First-principles data

| Formula | Symmetry | System | Method | Remark | Result |
|---|---|---|---|---|---|
| the reaction CHNH* → HCN* + H* on Si/Ti-terminated C54-TiSi2(131) (axes a < b < c) | - | - | r²SCAN+rVV10//rev-vdW-DF2 | not checked against measurements; the surface itself rearranges | reaction energy (each species adsorbed separately) 0.46 eV |
| o-hafnium oxide | Pca2₁ | Al substitutional on Hf (Al(Hf)), charge 0, spin 1/2, about C1 symmetry, nucleus: Hf with 7 O at 2.01 to 2.44 Å, 2.44 Å from the atom with the most spin | r²SCAN on HSE06 geometries | a lower, rearranged state exists; the electron may be partly the host's own | net spin on the atom (in its Voronoi cell) -0.008 electrons |
| amorphous 1:1:2 indium-gallium-zinc oxide | - | O atom (bonded to 2 Ga and 1 Zn; to 1 In and 2 Ga without the defect; 3.09 Å from the defect) at an O vacancy (charge +2; the missing O was bonded to 1 In, 1 Ga and 2 Zn; nearest metals Zn at 1.8 Å, In at 2.3 Å, Zn at 2.5 Å, Zn at 3.0 Å and Ga at 3.1 Å) | HSE06 on r²SCAN geometries | such values missed their lab check; a learned potential made the glass; includes a lasting rearrangement of the glass | quadrupole coupling C_Q of ¹⁷O 4.68 MHz |
| Zn-doped wurtzite Al₀.₆₇Sc₀.₃₃N with 6.25% cation substitution and compensating N vacancies on 2.08% of N sites | - | stress-free, one quasi-random Al29Sc16Zn3N47 cell, single domain | DFT-LDA | not checked against measurements | piezoelectric constant e33 2.82 C/m²; piezoelectric constant e31 -0.74 C/m²; piezoelectric constant e15 -0.28 C/m²; piezoelectric constant e31,f of a clamped film -2.81 C/m² |
| surface reaction CH₂C_ads → CH₂_ads + C_ads over Ru(101̄5) | - | - | r²SCAN+rVV10//rev-vdW-DF2 | the same calculation in rev-vdW-DF2 missed its lab check | activation barrier from the adsorbed reactant 1.30 eV |
| gas-phase dissociative ionization e⁻ + SiH3CH2SiH2Me → SiH2Me⁺ + CH2SiH3 + 2 e⁻ | - | parent molecule: 1,3-disilabutane | PBE0-D3(BJ)//ωB97X-D3(BJ) | not checked against measurements | thermochemical threshold energy at 0 K 11.09 eV |
| boron-doped wurtzite GaN (8.33% of cation sites) | - | (0001) film at +1% biaxial strain, one quasi-random Ga44B4N48 cell, uniform polarization reversal through the layered hexagonal structure | r²SCAN+rVV10 | not checked against measurements | switching barrier 449.5 meV per formula unit; energy of the reversed state relative to the start, with the dopants left in place -0.1 meV per formula unit |
| yttrium-doped AlN, hexagonal BN-like polymorph with planarity enforced, 16.7% cation-site doping | - | stress-free, one quasi-random Al40Y8N48 cell | HSE06 on r²SCAN+rVV10 geometries | not checked against measurements | highest filled level relative to the wurtzite phase's (aligned at the anions) 1.17 eV; lowest empty level relative to the wurtzite phase's (aligned at the anions) -0.18 eV |
| monoclinic zirconia | P2₁/c | interstitial O (Oᵢ), charge -1, spin 1/2, about C1 symmetry, nucleus: Zr with 8 O at 2.07 to 2.36 Å, 2.21 Å from the atom with the most spin | DD-PBE0 on HSE06 geometries | this charge is never the stable one | quadrupole coupling eQVzz/h of ⁹¹Zr 16.4 MHz; net spin on the atom (in its Voronoi cell) -0.014 electrons |
| α-quartz SiO2 | P3221 | F on O's site next to interstitial H, charge +1, spin 1/2, about C1 symmetry, nucleus: Si with 3 O at 1.57 to 1.59 Å and 1 F at 1.79 Å, 1.98 Å from the atom with the most spin | DD-PBE0 on HSE06 geometries | this charge is never the stable one; the isotropic part lacks core polarization | isotropic ²⁹Si hyperfine coupling a 26.3 MHz; axial ²⁹Si hyperfine coupling b (A∥ = a + 2b) -3.08 MHz |
| H₂(ads) → 2 H(ads) on Mo(110) with 7.1 preadsorbed F atoms per nm² | - | 1.12 nm² cell | rev-vdW-DF2 | the saddle has no imaginary mode on a rigid slab; the saddle is mainly another motion than the bond's breaking | H-H distance in the transition state (breaking bond) 0.83 Å; net Bader charge on the adsorbate in the transition state -0.05 e; zero-point correction to the forward barrier -0.01 eV |
| amorphous Ga₂O₃ (a-Ga₂O₃) | - | Ga atom (bonded to 4 O; 3.45 Å from the defect) at interstitial H (charge -1; as H on metal; nearest metals Ga at 1.5 Å, Ga at 2.9 Å, Ga at 2.9 Å, Ga at 3.0 Å and Ga at 3.0 Å) | HSE06 on r²SCAN geometries | such values missed their lab check; a learned potential made the glass; usually not the lowest form at this charge; includes a lasting rearrangement of the glass | quadrupole coupling C_Q of ⁷¹Ga -21.5 MHz |